## CdNi4Yb (F-43m), -3% biaxial strain in the (111) plane
HISS results
computed energy band gap: 0.00 eV

## AsC2Hf4Se (P-6m2)
DFT-r2SCAN results
computed energy band gap: 0.00 eV

## Be2SeTe (P-4m2)
DFT-PBEsol results
computed energy band gap: 1.68 eV

## AsGaIn2Sb2 (P3m1)
HSEsol results
computed energy band gap: 0.00 eV

## LiO6Sc2Ta (P21/c)
DFT-PBEsol results
computed energy band gap: 3.88 eV

## GaInPSb (Cm)
DFT-r2SCAN results
computed energy band gap: 0.23 eV

## ordered In1.5Al0.5Se3 (R3), -0.75% biaxial strain in the (0001) plane
DFT-HSE06 results
computed energy band gap: 0.51 eV

## Al2S2Se (Imm2)
r2SCANh results
computed energy band gap: 2.23 eV

## Tl3H2F (I4/mmm), on the lattice of K3H2F
DFT-HSE06 results
computed energy band gap: 0.00 eV

## Pb6SSe5 (C2/m)
DFT-HSE06 results
computed energy band gap: 0.80 eV

## CsF5RbSb (Amm2)
TPSSh results
computed energy band gap: 5.79 eV

## Zr2As2O (C2/m)
HISS results
computed energy band gap: 0.00 eV

## Au3VSe4 (P-43m), +1.5% biaxial strain in the (110) plane
DSH results
computed energy band gap: 1.50 eV

## As3Cs2K2Mg4Sb (I4mm), -0.75% biaxial strain in the (001) plane
DFT-r2SCAN results
computed energy band gap: 1.43 eV

## Al2InN3 (Imm2)
HSEsol results
computed energy band gap: 2.88 eV

## Al2AsGaP2 (I-4m2), +1.5% uniaxial strain along [110]
DFT-PBEsol results
computed energy band gap: 1.34 eV

## FeAsS (P21/c), at 1.5 GPa
TPSSh results
computed energy band gap: 1.29 eV
experiment: FeAsS (P21/c) at ambient pressure: band gap = 0.78 eV

## Al2MoPt (P4/mmm), -3% biaxial strain in the (001) plane, other dimensions held
HSEsol+SOC results
computed energy band gap: 0.00 eV

## Pb4SnTe5 (R-3m), -2% biaxial strain in the (0001) plane
HSEsol results
computed energy band gap: 0.55 eV
experiment: Pb0.8Sn0.2Te (alloy, Fm-3m): band gap = 0.21 eV (300 K, p-type, electrolyte contact, near-surface region, capacitance-voltage extrapolation)

## AlCuNiTi (F-43m), -0.5% biaxial strain in the (001) plane
HSE12s results
computed energy band gap: 0.00 eV

## Ca3Nb2O8 (R-3m)
DFT-PBEsol results
computed energy band gap: 4.15 eV

## BrI5InNa2Sb (P1)
DSH results
computed energy band gap: 2.14 eV

## AsCsMg4P2 (P4/mmm)
DFT-HSE06 results
computed energy band gap: 1.89 eV

## AgCs3MoO8W (P3m1), on the lattice of Cs3NaMoWO8
DFT-PBEsol results
computed energy band gap: 3.59 eV

## S6Sn2Zr (C2/m)
HSE06+D3(BJ) results
computed energy band gap: 1.35 eV

## AlCHf2 (R-3m), on the lattice of Hf2GaC
r2SCAN+rVV10 results
computed energy band gap: 0.00 eV

## Ca4PbTe5 (I4/mmm)
DFT-HSE06 results
computed energy band gap: 1.72 eV

## CsRbAu2Te2Se4 (C2)
TASK results
computed energy band gap: 1.86 eV

## MoPt3Zn2 (P4/mmm)
DFT-HSE06 results
computed energy band gap: 0.00 eV

## Co4Ge4Zr3 (Immm)
SCAN+rVV10 results
computed energy band gap: 0.00 eV

## As2Li4Sr (R-3m)
DFT-r2SCAN results
computed energy band gap: 1.29 eV

## Cl3H4NPb (R3), at 12 GPa
evGW0@r2SCAN results
computed energy band gap: 5.23 eV